First-principles data

formula; symmetry; case; method; remark; result; expt.
zincblende GaP; No. 216; -; DFT-LDA; -; average electron effective mass 0.31 m_e; electron mass = 0.25 m_e (n-type, cyclotron mass, B along [100], pulsed-field cyclotron resonance)
LaBrCl2; Pm; +3% uniaxial strain along [100], other dimensions held; PBE0@PBE; -; calculated band-gap energy 6.8 eV; -
InAlPBi; No. 160; -3% biaxial strain in the (0001) plane; GGA-PBE; doubtful; D(E) averaged from about 0.2 eV below to about 0.2 eV above E_F 0.041 states/eV per atom; -
SrCuSb; No. 194; +2% uniaxial strain along [0001]; GGA-PBE; -; volume 27 A^3/atom; -
GaInAsSb; No. 156; -; MACE-MPA-0 (machine-learned potential); -; second-order elastic constant C44 19.99 GPa; -
PtFe5; Cmmm; -; MACE-MPA-0 (machine-learned potential); -; frequency of the lowest Γ-point optical mode (negative values denote imaginary frequencies) 113.6 cm-1; -
Hf2S2SeTe; No. 156; -; DFT-LDA; -; volume 23 A^3/atom; -
WSiC2; No. 8; +0.5% uniaxial strain along [100]; r²SCAN; -; "E_strain 0.289 meV per atom; uniaxial normal stress (compression negative) 1.696 GPa"; -
CdZnS2; No. 115; +2% uniaxial strain along [110]; HSE; -; calculated band-gap energy 2.3 eV; -
LiMnO2; P2/c; at 2 GPa; GGA-PBE; -; average electron effective mass 1.66 m_e; -
K2LaV2O7; No. 11; -; PBE+U; -; ΔH_f -2.7 eV per atom; -
MoSe2; -; freestanding sheet, +1% uniaxial strain in its plane, at right angles to a shortest lattice vector; GGA-PBEsol; -; E_vac − E_VBM 5.4 eV; -